First-principles data

At the GGA-PBEsol level, the symmetric (221)[1-10] tilt GB (Σ = 9) in CsCl-type NiAl decorated with B interstitials (1.35 solute atoms per nm²) (remark: not checked against measurements; a lower structure may exist) shows a most-stable-site segregation energy, bulk NiAl same-site reference, negative when bound of -1.93 eV.